DFT results

At the r2SCAN level, an O vacancy with added H and OH near the interface of GeO2 on Ge(001) (0.4 Å into the amorphous GeO2 from interface 1) (remark: one site in one model; a lower structure may be missing; not checked against measurements) shows a passivation reaction energy (negative = exothermic) with H2 and O2 molecules as reservoirs, EF at mid-gap of Ge of -3.45 eV and a passivation reaction energy (negative if exothermic) from H2O (Fermi level at mid-gap of Ge) of -0.97 eV.
At the HISS level, an O vacancy with added H and OH near the interface of nitrided SiO2 on the polar faces of 4H-SiC (0.9 Å into the amorphous SiO2 from interface 1, the Si face, (0001), of 4H-SiC against nitrided SiO2) (remark: one site in one model; a lower structure may be missing; not checked against measurements) shows a passivation reaction energy (negative if exothermic) exchanging atoms with H2 molecules and O2 molecules (Fermi level at mid-gap of 4H-SiC) of -4.86 eV and a passivation reaction energy (negative if exothermic) from H2O (Fermi level at mid-gap of 4H-SiC) of -2.10 eV.